Simulation summary

Task: estimate the GGA-PBEsol result for TaNb2N3 in P-62c, hexagonal.
Answer: DOS near E_F (about ±0.4 eV) 0.162 states/eV per atom, largest normal-mode wavenumber at the simulation cell's Brillouin-zone center 695.8 cm-1 and formation energy referenced to the P-62m phases of TaN and NbN -5.108 meV per atom

Q: What does r²SCAN give for YRh2Ga2C in Fmmm, orthorhombic?
A: The DOS near E_F (about ±0.4 eV) is 0.558 states/eV per atom and the largest normal-mode wavenumber at the simulation cell's Brillouin-zone center is 835.6 cm-1.

Task: estimate the r²SCAN result for TaGe2 in P6222.
Answer: DOS near E_F (about ±0.4 eV) 0.299 states/eV per atom

Task: estimate the HSE result for Zr5VN6 in P-3m1, trigonal (remark: not the ground state; doubtful).
Answer: DOS near E_F (about ±0.4 eV) 0.345 states/eV per atom

Task: estimate the HISS result for Pb3Si2Ge in Cm, monoclinic.
Answer: DOS near E_F (about ±0.4 eV) 0.042 states/eV per atom

Task: estimate the AM05 result for Mn4Zn3GaPb4 in Amm2, orthorhombic (remark: not the ground state).
Answer: DOS near E_F (about ±0.4 eV) 0.706 states/eV per atom, degree of spin polarisation around E_F -35.29 % and maximum local spin moment 3.349 Bohr magnetons

Task: estimate the vdW-DF-cx result for MgMn2O3 in Immm, orthorhombic (in the unit cell of MgCu2O3).
Answer: DOS near E_F (about ±0.4 eV) 0.347 states/eV per atom, degree of spin polarisation around E_F -6.56 % and maximum local spin moment 4.093 Bohr magnetons

Task: estimate the r²SCAN result for BaCdSn in Cmcm, orthorhombic.
Answer: DOS near E_F (about ±0.4 eV) 0.276 states/eV per atom and largest normal-mode wavenumber at the simulation cell's Brillouin-zone center 152.1 cm-1